We ran SevenNet-0 (machine-learned potential) on TlFeBr3(001) (space group No. 62) (d_slab = 22.6 Å) and found that its surface energy σ is 0.06 J m⁻².
We ran MGGAC on the (001) surface of ZrIr2 (space group I41/amd) (6.2 Å film) and found that its electron work function is 4.74 eV.
We ran GGA-PBEsol on Cr3Rh7 (space group C2/m) (remark: not the ground state) and found that its shortest nearest-neighbor distance is 2.574 Å.
We ran r²SCAN on ThPo2Br2(110) (space group No. 12) (d_slab = 11.8 Å) (remark: doubtful: it includes the strain energy of another functional's geometry) and found that its surface energy σ is 0.20 J m⁻².
When TiIn2(010) (space group No. 65) (d_slab = 13.1 Å) is calculated with GGA-PBEsol, the electron work function is 3.99 eV.
We ran r²SCAN on Zr2Ga(10-10) (space group No. 194) (d_slab = 16.7 Å) and found that its D(E) averaged from about 0.2 eV below to about 0.2 eV above E_F is 1.141 states/eV per atom.
When MgLa2Y(100) (space group No. 119) (d_slab = 9.9 Å) is calculated with HISS (remark: doubtful: it includes the strain energy of another functional's geometry), the surface energy σ is 0.77 J m⁻².
When the (11-20) surface of Sc4InGaN2 (space group P-6m2) (6.4 Å film) is calculated with SevenNet-l3i5 (machine-learned potential), the surface energy σ is 0.91 J m⁻².